DFT results

formula & system & theory & remark & effective correlation energy U_eff at charge state +1 [eV] \\
\hline
near-interface O vacancy in polar-face SiO$_2$/4H-SiC interface model 3 & 0.8 Å from interface 1 on the amorphous SiO$_2$ side, Si-face (0001) 4H-SiC/SiO$_2$ interface, bonded to 2 Si atoms & TASK & one site in one model; the same calculation in HSE06 missed its lab check & -1.58 \\